Computed values

FeSi-type RuGe, titanium substitutional on ruthenium (Ti<sub>Ru</sub>), on 1 of 16 sublattice sites by r²SCAN → calculated highest occupied to lowest unoccupied eigenvalue gap 0.000 eV
Co1 Cu1 In1 Nb1 (space group F-43m), gallium substitutional on cobalt (Ga<sub>Co</sub>), on 1 of 8 sublattice sites by HSE → calculated highest occupied to lowest unoccupied eigenvalue gap 0.000 eV
Cd4 S5 Te1 Zn2 (space group P1), nitrogen substitutional on sulfur (N<sub>S</sub>) (site 5 of 5), on 1 of 10 sublattice sites by HSE → calculated highest occupied to lowest unoccupied eigenvalue gap 0.000 eV
Ba1 F6 K1 V1 (space group P3m1) by PBE0 → calculated highest occupied to lowest unoccupied eigenvalue gap 4.450 eV, maximum site-projected spin moment 1.647 μ_B
SnGe14Si (space group P3m1), neutral Ge vacancy (site 3 of 14), 64-atom cell by r²SCAN → calculated highest occupied to lowest unoccupied eigenvalue gap 0.000 eV
Ge7 S1 Se2 Te4 (space group Cm), neutral germanium-on-selenium antisite (Ge<sub>Se</sub>) (3-fold site), cell size N<sub>atoms</sub> = 42 by GGA-PBEsol (remark: doubtful) → calculated highest occupied to lowest unoccupied eigenvalue gap 0.000 eV
In5P2AsSb2 (space group F222), Ge substituting for In (next to 4 Sb), 1 in 15 by AM05 → calculated highest occupied to lowest unoccupied eigenvalue gap 0.000 eV
Ge1 S1 Se5 Sn2 (space group P3m1), silicon substitutional on tin (Si<sub>Sn</sub>) (site 1 of 2), on 1 of 8 sublattice sites by rVV10 → calculated highest occupied to lowest unoccupied eigenvalue gap 0.000 eV
Y2Sc3InN6 (space group P3m1), P substituting for N (site 2 of 6), 1 in 18 by GGA-PBEsol → calculated highest occupied to lowest unoccupied eigenvalue gap 0.150 eV
Hf1 Li2 O6 Te1 (space group R3), nitrogen substitutional on oxygen (N<sub>O</sub>) (4-fold site), on 1 of 24 sublattice sites by EV93 → calculated highest occupied to lowest unoccupied eigenvalue gap 1.235 eV
Chevrel-phase Mo<sub>3</sub>Se<sub>4</sub>, tellurium substitutional on selenium (Te<sub>Se</sub>) (3-fold site), 3.12% Te doping by HISS (remark: doubtful) → calculated highest occupied to lowest unoccupied eigenvalue gap 0.155 eV
Cd3 O7 Zn4 (space group Cm), gallium substitutional on zinc (Ga<sub>Zn</sub>) (site 1 of 4), on 1 of 12 sublattice sites by BEEF-vdW → calculated highest occupied to lowest unoccupied eigenvalue gap 0.000 eV